crystal	system	functional	remark	0 K thermochemical limit for the reaction [eV]
gas-phase ion-pair formation e⁻ + IrCp(vtms) → IrCp⁻ + SiMe3(vinyl)⁺ + e⁻	vtms: vinyltrimethylsilane	B2GP-PLYP-D3(BJ)//ωB97X-D3(BJ)	not checked against measurements	11.76